First-principles data

HgZn3Te4 (space group Pmm2), As substituting for Te (next to 2 Hg and 2 Zn), 1 in 16; PET-OMAD-S (machine-learned potential); ΔE_sub 0.78 eV